First-principles data

Sr3Nb on amorphous Al2O3 / r2SCAN meta-GGA (remark: a learned potential made the glass) / work function of the parted electrode: 2.577 eV
crystalline Zr3Ti/a-HfO2 interface, with 2 O/nm² at the interface / r2SCAN meta-GGA (remark: a learned potential made the glass) / work function of the parted electrode: 3.622 eV / unrelaxed work of separation: 4.025 J/m²
largely disordered Hf3Pd on amorphous ZrO2 with 7 O/nm² between them / r2SCAN meta-GGA (remark: a learned potential made the glass) / work function of the parted electrode: 3.841 eV
crystalline Rh3Hf/a-HfO2 interface, with 2 O/nm² at the interface / r2SCAN meta-GGA (remark: a learned potential made the glass) / work function of the parted electrode: 4.964 eV / unrelaxed work of separation: 3.479 J/m²
Nb3Al/a-Al2O3 interface / r2SCAN meta-GGA (remark: a learned potential made the glass) / work function of the parted electrode: 3.890 eV / unrelaxed work of separation: 1.981 J/m²
crystalline V/a-Al2O3 interface, with 7 O/nm² at the interface / r2SCAN meta-GGA (remark: a learned potential made the glass) / work function of the parted electrode: 3.408 eV / unrelaxed work of separation: 1.369 J/m²
crystalline WC/a-HfO2 interface, with 4.5 O/nm² at the interface / r2SCAN meta-GGA (remark: a learned potential made the glass) / work function of the parted electrode: 6.183 eV
Ni3Sb/a-Al2O3 interface / r2SCAN meta-GGA (remark: a learned potential made the glass) / work function of the parted electrode: 4.415 eV / unrelaxed work of separation: 0.411 J/m²
crystalline Pt/a-ZrO2 interface, with 4.5 O/nm² at the interface / r2SCAN meta-GGA (remark: a learned potential made the glass) / work function of the parted electrode: 6.645 eV / unrelaxed work of separation: 2.254 J/m²
crystalline Zr3MoN4/a-HfSiO4 interface, with 7 O/nm² at the interface / r2SCAN meta-GGA (remark: a learned potential made the glass) / work function of the parted electrode: 4.287 eV
crystalline TiN/a-HfSiO4 interface / r2SCAN meta-GGA (remark: a learned potential made the glass) / work function of the parted electrode: 2.731 eV / unrelaxed work of separation: 1.094 J/m²
largely disordered Pb3La/a-Al2O3 interface / r2SCAN meta-GGA (remark: a learned potential made the glass) / work function of the parted electrode: 2.999 eV / unrelaxed work of separation: 1.381 J/m²
Ba3In/a-HfO2 interface / r2SCAN meta-GGA (remark: a learned potential made the glass) / work function of the parted electrode: 2.300 eV
crystalline NbTaN2 on amorphous Al2O3 with 2 O/nm² between them / r2SCAN meta-GGA (remark: a learned potential made the glass) / work function of the parted electrode: 4.834 eV / unrelaxed work of separation: 3.036 J/m²
crystalline W3TiN4/a-Al2O3 interface, with 4.5 O/nm² at the interface / r2SCAN meta-GGA (remark: a learned potential made the glass) / work function of the parted electrode: 5.646 eV
crystalline V3Zr/a-HfO2 interface, with 2 O/nm² at the interface / r2SCAN meta-GGA (remark: a learned potential made the glass) / work function of the parted electrode: 4.037 eV / unrelaxed work of separation: 3.646 J/m²
largely disordered BeZn on amorphous HfO2 with 7 O/nm² between them / r2SCAN meta-GGA (remark: a learned potential made the glass) / work function of the parted electrode: 4.749 eV
HfIr/a-Al2O3 interface / r2SCAN meta-GGA (remark: a learned potential made the glass) / work function of the parted electrode: 3.492 eV / unrelaxed work of separation: 3.319 J/m²
crystalline IrTc/a-Al2O3 interface, with 4.5 O/nm² at the interface / r2SCAN meta-GGA (remark: a learned potential made the glass) / work function of the parted electrode: 5.782 eV / unrelaxed work of separation: 1.681 J/m²
crystalline WZn/a-Al2O3 interface, with 2 O/nm² at the interface / r2SCAN meta-GGA (remark: a learned potential made the glass) / work function of the parted electrode: 5.067 eV / unrelaxed work of separation: 2.188 J/m²
MgNb/a-Al2O3 interface / r2SCAN meta-GGA (remark: a learned potential made the glass) / work function of the parted electrode: 3.381 eV / unrelaxed work of separation: 1.717 J/m²
Zr3Cr on amorphous HfO2 / r2SCAN meta-GGA (remark: a learned potential made the glass) / work function of the parted electrode: 3.385 eV / unrelaxed work of separation: 3.542 J/m²
crystalline Nb3Cd/a-ZrO2 interface, with 4.5 O/nm² at the interface / r2SCAN meta-GGA (remark: a learned potential made the glass) / work function of the parted electrode: 4.501 eV / unrelaxed work of separation: 2.649 J/m²
largely disordered Ca3Ru/a-HfO2 interface, with 4.5 O/nm² at the interface / r2SCAN meta-GGA (remark: a learned potential made the glass) / work function of the parted electrode: 2.866 eV